First-principles data

a regular O atom near the interface of SiO2 on the polar faces of 4H-SiC (0.9 Å into the amorphous SiO2 from interface 1, the Si face, (0001), of 4H-SiC against SiO2, total charge +1, reaction: H in a bond of the channel → H on the interface's O) was studied in HISS (remark: one path at one site in one model; not checked against measurements), where its forward barrier equals 0.71 eV, its reverse barrier equals 1.71 eV and its reaction energy (final less initial state) equals -1.00 eV.